Calculations on LaC9 (#12) with r2SCAN+rVV10 yield a net spin moment of 0.00 μ_B/atom. With DFT (r2SCAN), we obtain for the (1 1 2) facet of EuNi2As2 (#129) an E_surf of 0.94 J/m².